DFT results

The reaction N-H* + MoO2Cl2 → N-MoO2Cl* + HCl at a full inhibitor layer of butanoic acid (bound by nPrCOOH + NH2* → C4H7O2* + NH3; 4.3 per nm²), less one molecule per cell, on amorphous Si3N4 with 4.3 NH2 and 4.3 NH per nm² (1.16 nm² cell, gas at 10 Pa) was studied in transition-state theory on HSE06-D3(BJ)//r2SCAN+rVV10 (remark: not checked against measurements; its edge-sharing tetrahedra may be unusually reactive; one patch of a glass that a learned potential made; the slab has a lower form; with estimated vibrations), where its log10(net TOF / s⁻¹) at 250 °C, without competing reactions equals -4.8, its log10(net TOF / s⁻¹) at 400 °C, without competing reactions equals -3.9 and its log10(net TOF / s⁻¹) at 550 °C, without competing reactions equals -3.3. The reaction O-H* + Ru(EtCp)(dmpd) → O-Ru(EtCp)* + Hdmpd (Ru(EtCp)(dmpd) = (2,4-dimethylpentadienyl)(ethylcyclopentadienyl)ruthenium) at a full inhibitor layer of acetic acid (bound by AcOH + OH* → C2H3O2* + H2O; 3.4 per nm²), less one molecule per cell, on amorphous SiO2 surface bearing 4.1 OH groups per nm² (lateral cell area 1.45 nm², under 10 Pa of gas) was studied in transition-state theory on ωB97M-V//r2SCAN+rVV10 (remark: not checked against measurements; one patch of a glass that a learned potential made; the slab has a lower form; with estimated vibrations), where its log10(net TOF / s⁻¹) at 150 °C, without competing reactions equals -10.2, its log10(net TOF / s⁻¹) at 250 °C, without competing reactions equals -8.5 and its log10(net TOF / s⁻¹) at 350 °C, without competing reactions equals -7.4. Within transition-state theory on r2SCAN+rVV10, the reaction Hf(NMe2)4 → HfC8H24N4(H)* (in which the surface's O-H bond parts, with what it took from the surface in brackets; Hf(NMe2)4 = tetrakis(dimethylamido)hafnium) at a full inhibitor layer of trimethoxy(propyl)silane (bound by Si(nPr)(OMe)3 + H* → SiC5H13O2* + CH4O; 2.5 per nm²), less one molecule per cell, on amorphous HfO2 surface bearing 6.7 OH groups per nm² (lateral cell area 1.19 nm², under 10 Pa of gas) (remark: not checked against measurements; one patch of a glass that a learned potential made; the product can fall back, so it assumes a further step that takes 1 s; with estimated vibrations) is found to have a log10(net TOF / s⁻¹) at 150 °C, without competing reactions of -11.4, a log10(net TOF / s⁻¹) at 250 °C, without competing reactions of -13.2 and a log10(net TOF / s⁻¹) at 350 °C, without competing reactions of -14.4. The reaction [C4H9S]* + MoO2Cl2 → Cl* + [C4H9S]MoO2Cl at a full inhibitor layer of butanethiol (bound by BuSH → C4H9S* + ½ H2; 6.1 per nm²) on clean Co(0001) (lateral cell area 1.47 nm², under 10 Pa of gas) was studied in transition-state theory on r2SCAN+rVV10 (remark: not checked against measurements; from a constrained structure, not a true saddle; the separated products may be too high; the top may be a constrained point on the way into the layer; with estimated vibrations), where its log10(net TOF / s⁻¹) at 250 °C, without competing reactions equals -19.2, its log10(net TOF / s⁻¹) at 400 °C, without competing reactions equals -15.1 and its log10(net TOF / s⁻¹) at 550 °C, without competing reactions equals -12.4. The reaction W(CO)6 → W(CO)5* + CO* at a full inhibitor layer of butanethiol (bound by BuSH → C4H9S* + ½ H2; 5.6 per nm²), less one molecule per cell, on TiN(100) (clean surface) (lateral cell area 1.78 nm², under 10 Pa of gas) was studied in transition-state theory on r2SCAN+rVV10 (remark: not checked against measurements; a structure isn't fully relaxed; an unconfirmed saddle; other bonds change too; the product can fall back, so it assumes a further step that takes 1 s; the reference layer relaxed to a lower form; with estimated vibrations), where its log10(net TOF / s⁻¹) at 150 °C, without competing reactions equals -30.4, its log10(net TOF / s⁻¹) at 250 °C, without competing reactions equals -25.1 and its log10(net TOF / s⁻¹) at 350 °C, without competing reactions equals -23.0. The reaction HBpin → B(pin)* + H* (HBpin = pinacolborane) on bare W(110) (1.13 nm² cell, gas at 10 Pa) was studied in transition-state theory on r2SCAN+rVV10 (remark: this method missed its lab check on sticking probabilities; assumes that the H is carried off), where its log10(net TOF / s⁻¹) at 150 °C, without competing reactions equals 4.4, its log10(net TOF / s⁻¹) at 250 °C, without competing reactions equals 4.3, its log10(net TOF / s⁻¹) at 350 °C, without competing reactions equals 4.3 and its log10(net TOF / s⁻¹) at 450 °C, without competing reactions equals 4.2. Within transition-state theory on r2SCAN+rVV10, the reaction [C2H3O2]* + Ru(tmm)(CO)3 → [C2H3O2]Ru(tmm)(CO)2* + CO (Ru(tmm)(CO)3 = tricarbonyl(trimethylenemethane)ruthenium) at a full inhibitor layer of acetic acid (bound by AcOH + OH* → C2H3O2* + H2O; 4.1 per nm²) on amorphous TiO2 with 4.1 OH per nm² (1.46 nm² cell, gas at 10 Pa) (remark: not checked against measurements; an unconfirmed saddle; one patch of a glass that a learned potential made; with estimated vibrations) is found to have a log10(net TOF / s⁻¹) at 150 °C, without competing reactions of -15.5, a log10(net TOF / s⁻¹) at 250 °C, without competing reactions of -12.7 and a log10(net TOF / s⁻¹) at 350 °C, without competing reactions of -10.8. Within transition-state theory on rev-vdW-DF2//r2SCAN+rVV10, the reaction BuNH2 → C4H10N* + H* (by C-H scission; BuNH2 = butylamine) on clean Ru(0001) (lateral cell area 1.01 nm², under 10 Pa of gas) (remark: this method missed its lab check on sticking probabilities; assumes that the H is carried off) is found to have a log10(net TOF / s⁻¹) at 150 °C, without competing reactions of 4.5, a log10(net TOF / s⁻¹) at 250 °C, without competing reactions of 4.4, a log10(net TOF / s⁻¹) at 350 °C, without competing reactions of 4.4 and a log10(net TOF / s⁻¹) at 450 °C, without competing reactions of 4.4. Within transition-state theory on r2SCAN+rVV10, the reaction MoCl5 → MoCl4* + Cl* at a full inhibitor layer of pinacolborane (bound by HBpin → BC6H12O2* + ½ H2; 2.6 per nm²) on clean Mo(110) (lateral cell area 1.54 nm², under 10 Pa of gas) (remark: not checked against measurements; a product has no bond to the surface, and might desorb; an unconfirmed saddle; each molecule is taken to wait as the bound ion; the adsorbed precursor is ionized, so this holds only at about one per cell; the product can fall back, so it assumes a further step that takes 1 s; with estimated vibrations) is found to have a log10(net TOF / s⁻¹) at 250 °C, without competing reactions of -3.0, a log10(net TOF / s⁻¹) at 400 °C, without competing reactions of -0.7 and a log10(net TOF / s⁻¹) at 550 °C, without competing reactions of -1.0. Within transition-state theory on r2SCAN+rVV10, the reaction [C8H17S]* + HfCp(NMe2)3 → NMe2* + [C8H17S]Hf(C5H5)(NMe2)2 (HfCp(NMe2)3 = (cyclopentadienyl)tris(dimethylamido)hafnium) at a full inhibitor layer of 1-octanethiol (bound by OctSH → C8H17S* + ½ H2; 6.1 per nm²) on clean Cu(111) (lateral cell area 1.48 nm², under 10 Pa of gas) (remark: not checked against measurements; a surface atom is drawn up, over an unknown barrier; an inhibitor lifts off the surface, over an unknown barrier; from a constrained structure, not a true saddle; the final products' energy is unknown; with estimated vibrations) is found to have a log10(net TOF / s⁻¹) at 150 °C, without competing reactions of -57.5, a log10(net TOF / s⁻¹) at 250 °C, without competing reactions of -47.0 and a log10(net TOF / s⁻¹) at 350 °C, without competing reactions of -39.9. The reaction O-H* + Ru(EtCp)2 → O-Ru(EtCp)* + EtCpH (Ru(EtCp)2 = bis(ethylcyclopentadienyl)ruthenium) at a full inhibitor layer of butylphosphonic acid (bound by BuPO3H2 + OH* → PC4H10O3* + H2O; 1.4 per nm²) on a-WO3 with 4.1 OH/nm² (W native oxide model) (lateral cell area 1.46 nm², under 10 Pa of gas) was studied in transition-state theory on r2SCAN+rVV10 (remark: not checked against measurements; an upper limit; assumes that the by-product leaves freely; from a constrained structure, not a true saddle; its electronic state is in doubt; one patch of a glass that a learned potential made; the final products' energy is unknown; with estimated vibrations), where its log10(net TOF / s⁻¹) at 150 °C, without competing reactions equals -5.7, its log10(net TOF / s⁻¹) at 250 °C, without competing reactions equals -4.9 and its log10(net TOF / s⁻¹) at 350 °C, without competing reactions equals -4.3. The reaction O-H* + Ru(tmm)(CO)3 → O-Ru(CO)3(tmm·H)* (Ru(tmm)(CO)3 = tricarbonyl(trimethylenemethane)ruthenium) at a full inhibitor layer of acetic acid (bound by AcOH + OH* → C2H3O2* + H2O; 5.4 per nm²), less one molecule per cell, on amorphous Al2O3 with 7.2 OH per nm² (1.11 nm² cell, gas at 10 Pa) was studied in transition-state theory on optB88-vdW//r2SCAN+rVV10 (remark: not checked against measurements; one patch of a glass that a learned potential made; the product can fall back, so it assumes a further step that takes 1 s; the reference layer relaxed to a lower form; the slab has a lower form; with estimated vibrations), where its log10(net TOF / s⁻¹) at 150 °C, without competing reactions equals -22.5, its log10(net TOF / s⁻¹) at 250 °C, without competing reactions equals -20.9 and its log10(net TOF / s⁻¹) at 350 °C, without competing reactions equals -19.8. The reaction O-H* + Hf(NMe2)4 → O-Hf(NMe2)3* + HNMe2 (Hf(NMe2)4 = tetrakis(dimethylamido)hafnium) at a full inhibitor layer of ethanol (bound by EtOH + OH* → C2H5O* + H2O; 3.4 per nm²), less one molecule per cell, on amorphous MoO3 with an OH density of 4.1 nm⁻², as a model of native Mo oxide (lateral cell area 1.46 nm², under 10 Pa of gas) was studied in transition-state theory on optB88-vdW//r2SCAN+rVV10 (remark: not checked against measurements; a structure isn't fully relaxed; from a constrained structure, not a true saddle; may be too low, as electrons probably enter the slab's coarsely sampled conduction band; one patch of a glass that a learned potential made; the true top may be higher; with estimated vibrations), where its log10(net TOF / s⁻¹) at 150 °C, without competing reactions equals 4.1, its log10(net TOF / s⁻¹) at 250 °C, without competing reactions equals 4.1 and its log10(net TOF / s⁻¹) at 350 °C, without competing reactions equals 4.0. Within transition-state theory on HSE06-D3(BJ)//r2SCAN+rVV10, the reaction O-H* + Ru(chd)(CO)3 → O-Ru(CO)3(chd·H)* (Ru(chd)(CO)3 = tricarbonyl(1,3-cyclohexadiene)ruthenium) on amorphous Ta2O5 surface bearing 4.7 OH groups per nm² (lateral cell area 1.27 nm², under 10 Pa of gas) (remark: r2SCAN+rVV10 missed its lab check on sticking probabilities; one patch of a glass that a learned potential made; other bonds change too; the product can fall back, so it assumes a further step that takes 1 s; the slab has a lower form; with estimated vibrations) is found to have a log10(net TOF / s⁻¹) at 150 °C, without competing reactions of -8.0, a log10(net TOF / s⁻¹) at 250 °C, without competing reactions of -9.3, a log10(net TOF / s⁻¹) at 350 °C, without competing reactions of -10.3 and a log10(net TOF / s⁻¹) at 450 °C, without competing reactions of -11.1. The reaction Mo(cht)(CO)3 → C10H7MoO3* + H* (by C-H scission; Mo(cht)(CO)3 = tricarbonyl(cycloheptatriene)molybdenum) on OH-covered Cu2O(100) (5.6 bridging OH per nm²), a model for native Cu oxide (lateral cell area 1.43 nm², under 10 Pa of gas) was studied in transition-state theory on rev-vdW-DF2//r2SCAN+rVV10 (remark: this method missed its lab check on sticking probabilities; a by-product's leaving isn't counted; the product can fall back, so it assumes a further step that takes 1 s; with estimated vibrations), where its log10(net TOF / s⁻¹) at 150 °C, without competing reactions equals -21.1, its log10(net TOF / s⁻¹) at 250 °C, without competing reactions equals -20.0, its log10(net TOF / s⁻¹) at 350 °C, without competing reactions equals -19.2 and its log10(net TOF / s⁻¹) at 450 °C, without competing reactions equals -18.7.